compound, space group, case, theory, result
orthorhombic Ru2Ge3, -, "neutral Va_Ru center, site 4c at 0 0.04 0.25, Ru-rich", r2SCAN, defect formation energy without geometry optimisation 2.97 eV; net moment change 0.0 μ_B
Ac3Al2RhO9, P-3m1, "neutral Va_Rh center, Rh-rich", r2SCAN, defect formation energy without geometry optimisation 6.01 eV